Computed values

r2SCAN+rVV10 predicts that a short-circuited metal-insulator-metal stack (metal: W(110), insulator: wurtzite Al0.75Y0.25N(0001)) (8 cation planes thick, ordered alloy with zigzag chains of the rarer cation, bcc W strained to fit the film, single domain, at the interface that the polarization points toward) (remark: not checked against measurements; the electrode is strained by up to 5.4%; an interface reacted; the film reconstructed here) has an areal density of contacts between yttrium in the film and tungsten in the electrode of 13.4 per nm², a shortest Y(film)–W(electrode) distance of 2.90 angstrom and an average Y(film)–W(electrode) bond length of 3.50 angstrom.